Computed values

PBEsol predicts that ordered VMo0.25W0.75 (Fmmm) has a bulk modulus of 254 GPa.
PBEsol gives barium fluorosilicate (R-3m) a bulk modulus of 61 GPa.
PET-OMat-S+D3(BJ) (machine-learned potential) predicts that ordered Cd0.6Hg0.4Te (Imm2) has a bulk modulus of 39 GPa.
PBEsol predicts that ordered Rb0.5K0.5Sr0.25Ca0.75Sb (Fmm2) has a bulk modulus of 18 GPa.
SevenNet-0 (machine-learned potential) gives Zn2Hg2SeS3 (P1) a bulk modulus of 37 GPa.
HSE06 predicts that Mg2Sb2O7 (C2/m) has a bulk modulus of 91 GPa.
HSE06 predicts that Sn4Se5 (I4/m) has a bulk modulus of 44 GPa.
PET-OMat-S (machine-learned potential) gives TaNbWZn (I4/mmm) a bulk modulus of 181 GPa.